r²SCAN+SOC run on CaMg4Au2 (0 0 1) surface (P42/mnm, no. 136), 4.4 Å film (remark: doubtful) finished: work function Φ = 3.50 eV
DFT (r2SCAN) run on Y3CBi (10-10) surface (P63/mmc, no. 194), 11.7 Å film finished: work function Φ = 3.47 eV
vdW-DF3-opt1 run on HfNi2B2 (1 0 0) surface (I4/mmm, no. 139), 10.2 Å film finished: work function Φ = 4.68 eV
DFT (LDA) run on TiIn (1 1 0) surface (Pmma, no. 51), 10.2 Å film finished: work function Φ = 3.86 eV
rVV10 run on TaNiTe2 (Pmna, no. 53), ultrathin sheet, 2 layers finished: work function Φ = 4.38 eV
DFT (r2SCAN) run on TiRu3P2 (0 1 0) surface (Pmc21, no. 26), 20.4 Å film finished: work function Φ = 3.99 eV
DFT (PBEsol) run on Ti2Ta2Zn (1 0 0) surface (Fmmm, no. 69), 3.5 Å film finished: work function Φ = 4.13 eV
r²SCAN+rVV10 run on TiRhCoZn (1 1 0) surface (F-43m, no. 216), 6.2 Å film finished: work function Φ = 4.56 eV